First-principles data

r²SCAN+D3(BJ) gives LiYCl4 (No. 12) (-1% [010] uniaxial strain) a lowest optical phonon at the zone centre (negative if imaginary) of 71.35 cm⁻¹.
LDA predicts that wurtzite indium monoarsenide (No. 186) (+1.6% [0001] uniaxial strain) has a lowest optical phonon at the zone centre (negative if imaginary) of 41.09 cm⁻¹.
r2SCAN gives silver aluminium oxide (AgAlO2) (No. 122) a lowest optical phonon at the zone centre (negative if imaginary) of 59.60 cm⁻¹.
PBEsol gives Ga3AlPAs3 (No. 156) (biaxially strained by -1% in the (0001) plane) a lowest optical phonon at the zone centre (negative if imaginary) of 48.39 cm⁻¹.
PBEsol gives Au5SiP (P4/mmm) a lowest optical phonon at the zone centre (negative if imaginary) of 32.42 cm⁻¹.
rVV10 predicts that HfMo2O8 (P-3m1) (-3.6% biaxial strain in the (0001) plane) has a lowest optical phonon at the zone centre (negative if imaginary) of -49.10 cm⁻¹.
HSE06 predicts that Nb3Se2 (No. 166) has a lowest optical phonon at the zone centre (negative if imaginary) of -101.1 cm⁻¹.
PBEsol predicts that CsRbS (No. 131) has a lowest optical phonon at the zone centre (negative if imaginary) of 39.77 cm⁻¹, a mean electronic relative permittivity of 3.471 and a long-wavelength refractive index (mean over directions) of 1.863.